First-principles data

PtNiGe<sub>2</sub> (space group #11), (010) facet, 3.6 Å film | r2SCAN meta-GGA | N(E) within ~0.2 eV of E<sub>F</sub>: 0.467 states/eV per atom
CaFe<sub>2</sub>P<sub>2</sub>, film, in (101) orientation,, about 7 Å thick | DFT (PBE) (remark: doubtful) | N(E) within ~0.2 eV of E<sub>F</sub>: 1.096 states/eV per atom
Y, film, in (0001) orientation,, about 11 Å thick | DFT (PBEsol) | N(E) within ~0.2 eV of E<sub>F</sub>: 2.450 states/eV per atom
orthorhombic VCrAs2(0 1 0) surface (space group Pmc2_1, orthorhombic), 6.2 Å thin film | r2SCAN meta-GGA | N(E) within ~0.2 eV of E<sub>F</sub>: 0.811 states/eV per atom
ScGe (space group Cmcm) | PW91 | N(E) within ~0.2 eV of E<sub>F</sub>: 0.510 states/eV per atom | mean magnitude of the group velocity on the Fermi surface: 4.325 10⁵ m/s
B1 TiC, (001) facet, 8.7 Å film | DFT (PBE) | N(E) within ~0.2 eV of E<sub>F</sub>: 0.163 states/eV per atom
Ge<sub>3</sub>C (space group #160), (11-20) facet, 7.3 Å film | DFT (PBE) | N(E) within ~0.2 eV of E<sub>F</sub>: 0.228 states/eV per atom
Cu3Au-type VPt<sub>3</sub> | BLYP | N(E) within ~0.2 eV of E<sub>F</sub>: 1.083 states/eV per atom | near-E<sub>F</sub> spin polarization: 70.70 % | highest spin magnetic moment among all atomic sites: 1.550 Bohr magnetons; vs experimental value: VPt3 (phase not stated): ordered moment 1 μB (for V, 1.7 K, atomically ordered)
Fe2Si (space group I4/mmm), (001) surface, 8.8 Å film | r2SCAN meta-GGA | N(E) within ~0.2 eV of E<sub>F</sub>: 0.778 states/eV per atom | near-E<sub>F</sub> spin polarization: -48.65 % | highest spin magnetic moment among all atomic sites: 2.558 Bohr magnetons
fct CoPt, (110) facet, 5.6 Å film | DFT (PBEsol) | N(E) within ~0.2 eV of E<sub>F</sub>: 1.657 states/eV per atom | near-E<sub>F</sub> spin polarization: -66.67 % | highest spin magnetic moment among all atomic sites: 2.014 Bohr magnetons
ZrSnTe4 (space group P2/m) | rev-vdW-DF2 | N(E) within ~0.2 eV of E<sub>F</sub>: 0.497 states/eV per atom
Ag (space group #166), (11-20) facet, 5.7 Å film | r2SCAN meta-GGA | N(E) within ~0.2 eV of E<sub>F</sub>: 0.351 states/eV per atom
Ca, film, in (110) orientation,, about 14 Å thick | AM05 | N(E) within ~0.2 eV of E<sub>F</sub>: 1.375 states/eV per atom
TaNb3 (space group Fm-3m), (110) surface, 6.9 Å film | DFT (PBE) | N(E) within ~0.2 eV of E<sub>F</sub>: 1.325 states/eV per atom
ScAg<sub>2</sub>, film, in (001) orientation,, about 14 Å thick, with Au for the outermost Ag | DFT (PBEsol) | N(E) within ~0.2 eV of E<sub>F</sub>: 0.710 states/eV per atom
L12 FePd3 (space group Pm-3m), (111) surface, 8.8 Å film | DFT (PBEsol) | N(E) within ~0.2 eV of E<sub>F</sub>: 0.846 states/eV per atom | near-E<sub>F</sub> spin polarization: -46.08 % | highest spin magnetic moment among all atomic sites: 3.212 Bohr magnetons
Ca<sub>2</sub>PdCd (space group #38), (010) facet, 8.3 Å film | revPBE | N(E) within ~0.2 eV of E<sub>F</sub>: 0.591 states/eV per atom
NbNiSi (space group #216), (110) facet, 7.9 Å film | DFT-LDA | N(E) within ~0.2 eV of E<sub>F</sub>: 0.441 states/eV per atom
RuCuAl<sub>4</sub> (space group #166), (11-20) facet, 8.2 Å film | DFT (PBEsol) | N(E) within ~0.2 eV of E<sub>F</sub>: 0.484 states/eV per atom
D03 Cu<sub>3</sub>Al, (110) facet, 6.2 Å film | DFT-LDA | N(E) within ~0.2 eV of E<sub>F</sub>: 0.329 states/eV per atom
CdAl5 (space group P2/m), (001) surface, 14.4 Å film | DFT (PBE) | N(E) within ~0.2 eV of E<sub>F</sub>: 0.410 states/eV per atom
WGeSi (space group #129), (100) facet, 8.1 Å film | DFT (PBE) | N(E) within ~0.2 eV of E<sub>F</sub>: 0.553 states/eV per atom
TiMo (space group Cmmm), (100) surface, 4.8 Å film | DFT-LDA | N(E) within ~0.2 eV of E<sub>F</sub>: 1.284 states/eV per atom
PtNiGeSi (space group Pmn21) | DFT-LDA | N(E) within ~0.2 eV of E<sub>F</sub>: 0.288 states/eV per atom
YBr (space group #164) | vdW-DF | N(E) within ~0.2 eV of E<sub>F</sub>: 1.431 states/eV per atom | mean magnitude of the group velocity on the Fermi surface: 1.917 10⁵ m/s
VMoN<sub>2</sub> (space group #164), (10-10) facet, 9.6 Å film | r2SCAN+rVV10 | N(E) within ~0.2 eV of E<sub>F</sub>: 0.480 states/eV per atom
AlCu (space group R-3m), (11-20) surface, 7.0 Å film | DFT-LDA | N(E) within ~0.2 eV of E<sub>F</sub>: 0.331 states/eV per atom
ScTaC<sub>2</sub> (space group #166) | DFT-LDA | N(E) within ~0.2 eV of E<sub>F</sub>: 0.151 states/eV per atom | mean magnitude of the group velocity on the Fermi surface: 5.779 10⁵ m/s
ordered NbAs<sub>0.5</sub>P<sub>0.5</sub> (space group #44) | DFT (PBEsol) | N(E) within ~0.2 eV of E<sub>F</sub>: 0.173 states/eV per atom | mean magnitude of the group velocity on the Fermi surface: 3.098 10⁵ m/s | G<sub>H</sub>: 107.6 GPa | isotropic Young's modulus in the Voigt–Reuss–Hill (VRH) scheme: 271.5 GPa | Poisson's ratio (Voigt–Reuss–Hill average): 0.261 | speed of sound (longitudinal, polycrystalline): 6.704 km/s
TiNiGeSi (space group #31) | RPBE | N(E) within ~0.2 eV of E<sub>F</sub>: 0.340 states/eV per atom
Bi-I | DFT-LDA | N(E) within ~0.2 eV of E<sub>F</sub>: 0.113 states/eV per atom
TlPb, (11-20) film, about 10 Å thick ({110} on the underlying cubic axes), with Cd for the outermost Pb | DFT-LDA | N(E) within ~0.2 eV of E<sub>F</sub>: 0.593 states/eV per atom